We ran r²SCAN+SOC on a neutral vacant sulfur site (site 5 of 5) in a sheet of WMo₂S₅Te (27-atom cell, from the pure elements) (remark: doubtful: it includes the strain energy of another functional's geometry) and found that its E_form is 2.9 eV.
When a neutral germanium-on-silicon antisite in Mg₂GeSi₂O₈ (No. 12) (26-atom cell, from the pure elements) is calculated with WC (remark: doubtful: it includes the strain energy of another functional's geometry), the E_form is 3.2 eV.
We ran DFT (PBEsol) on a neutral platinum-on-aluminum antisite (next to 4 Pt and 3 Ru) in Ru₃Pt₄NiAl₄ (No. 8) (36-atom cell, from the pure elements) and found that its E_form is 1.5 eV.
When a neutral vacant lanthanum site (site 2 of 2) in La₂HfZrO₇ (No. 74) (44-atom cell, from the pure elements) is calculated with r²SCAN+D3(BJ)-ATM (remark: doubtful: it includes the strain energy of another functional's geometry), the E_form is 14.7 eV.
We ran DFT (r2SCAN) on a neutral P vacancy (next to 1 P) in InGaP2 (R-3m) (32-atom cell, from the pure elements) and found that its E_form is 1.5 eV.
When a neutral aluminum-on-arsenic antisite in ordered Ga₀.₅Al₀.₅As₀.₅Sb₀.₅ (No. 156) (36-atom cell, from the pure elements) is calculated with PET-OMat-S (machine-learned potential), the E_form is 2.0 eV.
We ran r²SCAN+SOC on a neutral vacant silicon site (site 5 of 6) in ordered Ge₀.₅Si₃Sn₀.₅C₃ (No. 8) (28-atom cell, from the pure elements) (remark: doubtful: it includes the strain energy of another functional's geometry) and found that its E_form is 0.8 eV.
We ran DFT (r2SCAN) on a neutral vacant nickel site (next to 5 Cu and 3 Ni) in Sc₂Ni₅Cu₅ (No. 47) (24-atom cell, from the pure elements) and found that its E_form is 1.3 eV.
When a neutral vacant sulfur site (site 2 of 8) in BePbZn₆S₈ (No. 8) (32-atom cell, from the pure elements) is calculated with hybrid DFT (HSE06), the E_form is 3.7 eV.
We ran r²SCAN+D3(BJ)-ATM on a neutral vacant titanium site (site 1 of 3) in Ti₃GeO₈ (No. 3) (24-atom cell, from the pure elements) (remark: doubtful: it includes the strain energy of another functional's geometry) and found that its E_form is 16.3 eV.
When a neutral vacant arsenic site (site 1 of 2) in ordered Ga₀.₅Al₀.₅As₀.₇₅Sb₀.₂₅ (No. 35) (32-atom cell, from the pure elements) is calculated with DFT (PBEsol), the E_form is 2.9 eV.
We ran DFT (PBEsol) on a neutral vacant nitrogen site (next to 1 Nb and 5 Zr) in Zr₅NbCN₅ (No. 123) (48-atom cell, from the pure elements) and found that its E_form is 3.2 eV.